{"formula": "orthorhombic Sc2NbCo2", "sg": "Immm", "xc": "r2SCAN", "formation energy [eV/atom]": -0.11}